Calculated properties

cubic Ag₃PSe₄ in #215 by MS2 → calculated band gap 0.00 eV
tetragonal ordered ZnS₀.₇₅Se₀.₂₅ in #115 by DFT-HSE06 → calculated band gap 2.92 eV
6H-CdI₂ in #156 by DD-r2SCANH → calculated band gap 3.93 eV [experiment: CdI2 (phase not stated): band gap = 3.5 eV]
monoclinic In₂TeSSe in #9 by TASK → calculated band gap 2.70 eV